crystal	system	functional	remark	result
(110)-oriented silicon in which every top surface atom carries one H atom	etch step (*Si)(*SiH)2SiH + CF2(g) → (*Si)(*SiH)SiH-CF2-*SiH (CF2 inserting into the Si-Si chain bond), A<sub>cell</sub> = 1.25 nm²	HSE06-D3(BJ)//r²SCAN+rVV10	its k-points omit Γ, so the gap may be too wide	calculated gap of the thin slab with its surface states (before the step) 2.51 eV; highest occupied level of the slab (before the step, relative to vacuum) -5.54 eV; lowest unoccupied level of the slab (before the step, relative to vacuum) -3.03 eV; calculated gap of the thin slab with its surface states (at the transition state) 2.08 eV; calculated gap of the thin slab with its surface states (with the products adsorbed) 2.49 eV
non-crystalline SiO<sub>2</sub> bearing 4.1 surface OH groups per nm²	reaction O-H* + GaMe3 → O-GaMe2* + CH4 (first ligand exchange), A<sub>cell</sub> = 1.45 nm²	r²SCAN+rVV10	one patch of a glass that a learned potential made	calculated gap of the thin slab with its surface states (before the step) 6.20 eV; calculated gap of the thin slab with its surface states (after the step, with any gaseous product gone) 5.28 eV